Crystal & Space group & System & Theory & Remark & Result \\
\hline
Cs2YAsSe & P-6m2 & +2% biaxial strain in the (0001) plane & SevenNet-l3i5+D3(BJ) (machine-learned potential) & - & E_strain 7.622 meV atom⁻¹; average in-plane stress (tensile positive) 1.323 GPa \\
rhombohedral Bi2Te3 & R-3m & +1.6% (0001) biaxial strain, out-of-plane dimension fixed & PET-OMAD-S+D3(BJ) (machine-learned potential) & - & E_strain 4.062 meV atom⁻¹; average in-plane stress (tensile positive) 1.252 GPa \\
Mo4S6TeSe & - & sheet, -1.5% biaxial strain in its plane & GFN1-xTB (tight binding) & - & E_strain 4.325 meV atom⁻¹; average in-plane stress σ_2D (+ tensile, − compressive) -1.515 N/m \\
InGa5P5As & P3m1 & -1% uniaxial strain along [0001] & PBE & - & E_strain 0.964 meV atom⁻¹; uniaxial stress σ (positive in tension) -1.389 GPa \\
HfSTe & - & freestanding sheet, isotropic in-plane strain of +2.4% & MACE-MPA-0 (machine-learned potential) & - & E_strain 9.081 meV atom⁻¹; average in-plane stress σ_2D (+ tensile, − compressive) 1.382 N/m \\
trigonal ordered Ga0.5Al0.5N & P3m1 & -0.5% [1-100] uniaxial strain & MACE-MPA-0 (machine-learned potential) & - & E_strain 0.239 meV atom⁻¹; uniaxial stress σ (positive in tension) -1.375 GPa \\
Sn3Ge3N8 & P-6 & +2% uniaxial strain along [1-100], other dimensions held & PBEsol & - & E_strain 2.678 meV atom⁻¹; uniaxial stress σ (positive in tension) 3.330 GPa \\
hexagonal ordered Ge1.5Si1.5N4 & P-6 & under biaxial strain of -2% in the (0001) plane & PET-OMat-S (machine-learned potential) & - & E_strain 13.08 meV atom⁻¹; average in-plane stress (tensile positive) -9.142 GPa \\
Ti3CuAl2 & P2/m & -1% biaxial strain in the (001) plane & MACE-MPA-0 (machine-learned potential) & - & E_strain 2.608 meV atom⁻¹; average in-plane stress (tensile positive) -2.727 GPa \\
tetragonal MoGeSi & I4mm & under biaxial strain of +3% in the (001) plane & PBEsol & - & E_strain 32.75 meV atom⁻¹; average in-plane stress (tensile positive) 11.89 GPa \\
Sc2InGaO6 & R3 & -1% uniaxial strain along [0001] & SevenNet-0 (machine-learned potential) & - & E_strain 0.625 meV atom⁻¹; uniaxial stress σ (positive in tension) -1.694 GPa \\
orthorhombic Fe6Co5Ni & Pmmm & +1.6% [010] uniaxial strain & EAM (force field) & - & E_strain 0.582 meV atom⁻¹; uniaxial stress σ (positive in tension) 1.035 GPa \\
monoclinic MgZnSi2N4 & Pc & +3.6% [010]/[001] shear strain & PBE & - & E_strain 4.810 meV atom⁻¹; σ_shear 3.998 GPa \\
monoclinic Nb6As5P & C2 & under biaxial strain of +3% in the (001) plane & r2SCAN & - & E_strain 35.36 meV atom⁻¹; average in-plane stress (tensile positive) 10.16 GPa \\
tetragonal BaMn2Sb2 & I4/mmm & +2.4% [110] uniaxial strain & MACE-MPA-0 (machine-learned potential) & not the ground state & E_strain 1.836 meV atom⁻¹; uniaxial stress σ (positive in tension) 0.919 GPa \\
tetragonal Hf3Ge2 & P4/mbm & +1.2% [110] uniaxial strain & PET-MAD-S 1.6 (machine-learned potential) & - & E_strain 1.045 meV atom⁻¹; uniaxial stress σ (positive in tension) 1.535 GPa \\
ZrAg5Sn2 & Pmm2 & +1% biaxial strain in the (100) plane & PET-OMAD-S (machine-learned potential) & doubtful: it relaxed to a cell whose proportions differ from the given one's by over 8% & E_strain 1.647 meV atom⁻¹; average in-plane stress (tensile positive) 1.369 GPa \\
monoclinic Mg5ZnO6 & C2/m & under biaxial strain of -2% in the (001) plane & PBEsol+D3 & - & E_strain 9.468 meV atom⁻¹; average in-plane stress (tensile positive) -8.222 GPa \\
orthorhombic LiHfZr2 & Pmm2 & -0.75% [001] uniaxial strain & MACE-MPA-0 (machine-learned potential) & - & E_strain 0.177 meV atom⁻¹; uniaxial stress σ (positive in tension) -0.340 GPa \\
spinel CuCr2Se4 & - & [001] axis strained by +1.6%, remaining dimensions unchanged & CHGNet 0.3.0 (machine-learned potential) & - & E_strain 1.393 meV atom⁻¹; uniaxial stress σ (positive in tension) 1.261 GPa \\
cubic NiS & Fm-3m & under biaxial strain of +0.5% in the (001) plane & WC & doubtful: it includes the strain energy of another functional's geometry & E_strain 0.162 meV atom⁻¹ \\
rhombohedral CdHgSeTe & R3m & +1% [0001] uniaxial strain & Stillinger-Weber (force field) & - & E_strain 0.585 meV atom⁻¹; uniaxial stress σ (positive in tension) 0.608 GPa \\
tetragonal Ti5Co11 & P4mm & under biaxial strain of -0.8% in the (100) plane & PET-OMat-S (machine-learned potential) & - & E_strain 0.933 meV atom⁻¹; average in-plane stress (tensile positive) -1.571 GPa \\
monoclinic PtSn2Nb2S10 & Cm & +4.5% [001]/[010] shear strain & PBE+D3(BJ) & doubtful: the cells may differ in a second way, such as a distortion that only some of them made, so their differences needn't come from the stated change & E_strain 3.115 meV atom⁻¹; σ_shear 1.443 GPa \\